scalar-relativistic r2SCAN gives an isolated pair of neutral Sc and In atoms (lowest electronic state found, spin-unrestricted) an expectation value of S² at a separation of 2.2 Å of 6.00, an expectation value of S² at a separation of 2.4 Å of 2.47 and an expectation value of S² at a separation of 2.6 Å of 2.40.